Crystal & Case & Theory & Remark & Ferroelectric switching barrier [meV per formula unit] \\
\hline
substoichiometric polar Pca2_1 ZrO2 with uncompensated oxygen vacancies occupying 3.12% of the O sublattice & (111) film at 0% biaxial strain, Zr32O62 cell, lowest unconstrained path found for polarization reversal in 32 formula units & HSE06 on r²SCAN+rVV10 geometries & not checked against measurements; a path that begins at a vacancy wasn't tried & 40.8 \\